Computed values

rev-vdW-DF2 predicts that the CCCH2O/Ir(100) adsorption system has a closest C(ads)–Ir(surf) contact of 2.06 Å, a closest O(ads)–Ir(surf) contact of 2.15 Å, a length of the longest C-C bond within the adsorbed species of 1.51 Å, a d_C–H of the adsorbed species of 1.10 Å and a d_C–O of the adsorbed species of 1.46 Å.